Calculated properties

Calculations on Y(i)^{×} in YNbSn [#129] (24-atom cell) with DFT (LDA) yield a density of states N(E) averaged over approximately EF ± 0.4 eV of 0.749 states/eV per atom.

Calculations on Sn substituting for Ga in MgGa [P-1] (1 in 16) with HSE12s yield a density of states N(E) averaged over approximately EF ± 0.4 eV of 0.262 states/eV per atom.

Calculations on Pt(Rh) in ScRhSi3 [#65] (25% Pt) with DFT (r2SCAN) yield a density of states N(E) averaged over approximately EF ± 0.4 eV of 0.350 states/eV per atom.

Calculations on Ta(Ir)^{×} (next to 10 Ir and 2 Ta) in TaIr7 [#225] (32-atom cell) with r²SCAN+SOC yield a density of states N(E) averaged over approximately EF ± 0.4 eV of 0.716 states/eV per atom.

Calculations on La2PdAu3Ge4 [P4mm] with BEEF-vdW yield a density of states N(E) averaged over approximately EF ± 0.4 eV of 0.412 states/eV per atom.

With DFT (r2SCAN), we obtain for Ta5Ge [#65] a density of states N(E) averaged over approximately EF ± 0.4 eV of 0.734 states/eV per atom.

Calculations on Al(Pt) in MgPt2Zn2Ga2 [#166] (1 in 8) with HISS yield a density of states N(E) averaged over approximately EF ± 0.4 eV of 0.230 states/eV per atom.

Calculations on V(Pd)^{×} (site 2 of 5) in MnPd12Sb3 [#123] (32-atom cell) with DFT-PBEsol yield a density of states N(E) averaged over approximately EF ± 0.4 eV of 0.475 states/eV per atom, a spin polarization around the Fermi energy of -2.19 %, a M_tot per cell of 9.646 μ_B and a largest local spin magnetic moment μ_spin of 4.075 μ_B.

With DFT (r2SCAN), we obtain for Cr substituting for Fe (next to 4 Fe, 4 Mn and 4 Ni) in MnFe2Ni2 [P4/mmm] (12.5% Cr) (remark: doubtful) a density of states N(E) averaged over approximately EF ± 0.4 eV of 0.644 states/eV per atom, a spin polarization around the Fermi energy of -53.54 %, a M_tot per cell of 36.62 μ_B and a largest local spin magnetic moment μ_spin of 3.679 μ_B.

Calculations on Sr(Ba) in BaPdGa [#194] (12.5% Sr) with DFT (LDA) yield a density of states N(E) averaged over approximately EF ± 0.4 eV of 0.724 states/eV per atom.

With hybrid DFT (HSE06), we obtain for Mg(Au) in CuPd6AuSn4 [#164] (1 in 4) a density of states N(E) averaged over approximately EF ± 0.4 eV of 0.253 states/eV per atom.

Calculations on Y9Sn3PTe5 [#5] (close pair) with hybrid DFT (HSE06) yield a density of states N(E) averaged over approximately EF ± 0.4 eV of 0.227 states/eV per atom.

Calculations on Y3PAs2 [#12] with DFT (r2SCAN) yield a density of states N(E) averaged over approximately EF ± 0.4 eV of 0.089 states/eV per atom.

Calculations on Bi substituting for Se (site 2 of 3) in Ta2PdSe6 [C2/m] (1 in 18) with HISS yield a density of states N(E) averaged over approximately EF ± 0.4 eV of 0.171 states/eV per atom.

With BLYP, we obtain for cubic Laves phase TaCo2 a density of states N(E) averaged over approximately EF ± 0.4 eV of 1.508 states/eV per atom, a spin polarization around the Fermi energy of -3.38 % and a largest local spin magnetic moment μ_spin of 0.094 μ_B.

Calculations on Mg3Al13 [#38] with hybrid DFT (HSE06) yield a density of states N(E) averaged over approximately EF ± 0.4 eV of 0.311 states/eV per atom.

With hybrid DFT (HSE06), we obtain for N(O) in CaCu6O8 [#225] (1 in 32) a density of states N(E) averaged over approximately EF ± 0.4 eV of 0.329 states/eV per atom.

With SOGGA11, we obtain for V(Pd)^{×} (site 1 of 4) in Ca2MnPd9 [#123] (24-atom cell) a density of states N(E) averaged over approximately EF ± 0.4 eV of 0.821 states/eV per atom, a spin polarization around the Fermi energy of 4.16 %, a M_tot per cell of 8.926 μ_B and a largest local spin magnetic moment μ_spin of 3.836 μ_B.

With SG4, we obtain for Co substituting for Fe in Zr4FeNi [I422] (1 in 4) a density of states N(E) averaged over approximately EF ± 0.4 eV of 1.191 states/eV per atom.

With HSE12, we obtain for V(Nb)^{×} (next to 14 Nb) in Nb5In [#123] (24-atom cell) a density of states N(E) averaged over approximately EF ± 0.4 eV of 0.650 states/eV per atom.

Calculations on Ba2Pd6SiP [#166] with BLYP yield a density of states N(E) averaged over approximately EF ± 0.4 eV of 0.352 states/eV per atom.

With OFR2, we obtain for a neutral Pt vacancy (next to 4 Se and 2 Te) in Pt5S2Se6Te2 [Cm] (30-atom cell) a density of states N(E) averaged over approximately EF ± 0.4 eV of 0.327 states/eV per atom.

With DFT (r2SCAN), we obtain for Au substituting for Pt in Pt2CuGa [P4/mmm] (25% Au) a density of states N(E) averaged over approximately EF ± 0.4 eV of 0.244 states/eV per atom.

Calculations on CaF2-type platinum dialuminide with TM yield a density of states N(E) averaged over approximately EF ± 0.4 eV of 0.389 states/eV per atom.